{"compound": "monolayer of ZrS2 atop a polar Ga2Se3 monolayer isostructural with α-In2Se3", "system": "1×1 stacked on 1×1, lattice mismatch accommodated by straining the polar layer, when its dipole moment, initially directed away from ZrS2, is reversed", "method": "optB86b-vdW", "remark": "not checked against measurements; rough, as the gap is nearly or fully closed", "change in the vacuum electrostatic potential offset V_top − V_bottom [V]": 1.598}
{"compound": "monolayer of ZrSe2 atop a polar In2S3 monolayer isostructural with α-In2Se3", "system": "1×1 stacked on 1×1, lattice mismatch accommodated by straining the polar layer, when its dipole moment, initially directed away from ZrSe2, is reversed", "method": "optB86b-vdW", "remark": "not checked against measurements; rough, as the gap is nearly or fully closed", "change in the vacuum electrostatic potential offset V_top − V_bottom [V]": 2.837}